Simulation summary

Compound  Space group  System  Method  Remark  Result
SrPdSb  -  (11-20) film, about 9 Å thick (on the ordered crystal's own axes), with As for the outermost Sb  HSE06  -  density of states within about 0.2 eV of the Fermi level 0.629 states/eV per atom
Mn2Fe3Pd3Ni2  No. 99  (110) slab, 3.8 Å film  HSEsol  not the ground state  density of states within about 0.2 eV of the Fermi level 0.252 states/eV per atom; spin polarisation near the Fermi level -28.63 %; largest spin moment on one atom 4.517 μB